Hf2NbCr2N5 (R3m) was studied in MACE-MPA-0 (machine-learned potential), where its GH equals 109.8 GPa, its Hill Young's modulus EH equals 286.2 GPa, its elastic modulus C11 equals 397.9 GPa, its elastic modulus C12 equals 183.0 GPa, its elastic modulus C13 equals 174.6 GPa and its elastic modulus C33 equals 330.1 GPa. Within MACE-MPA-0 (machine-learned potential), BVSi2 (R3m) is found to have a GH of 38.52 GPa, a Hill Young's modulus EH of 106.3 GPa, an elastic modulus C11 of 182.8 GPa, an elastic modulus C12 of 117.1 GPa, an elastic modulus C13 of 129.4 GPa and an elastic modulus C33 of 220.8 GPa.